a single Na adatom on bare InP(110) | r2SCAN+rVV10 | d(ad–P), shortest, most stable site 2.89 Å | height h at the preferred adsorption site, above the top atom of the clean surface 1.19 Å | QTAIM (Bader) charge at the minimum-energy site 0.84 e | Hirshfeld spin moment (absolute value) of the adsorbed atom at its global-minimum adsorption site 0.14 Bohr magnetons